Crystal	Space group	System	Theory	Remark	Change in work of separation per Cr solute atom vs. the undoped crystal, without surface relaxation [eV]	σ_max of the rigid traction–separation curve (estimated at the r²SCAN peak position) [GPa]	Peak traction change Δσ_max/σ_max,0 relative to the pure crystal (estimated at the r²SCAN peak opening) [%]
Cu	Fm-3m, #225	(111) cleavage through a layer of substitutional Cr on Cu sites, 4.52 Cr per nm² or 1 per 4 primitive cells of the plane, neutral cell, cut between atomic planes 2.06 Å apart	PBEsol on rescaled r²SCAN geometries	not checked against measurements	0.11	24.1	1.7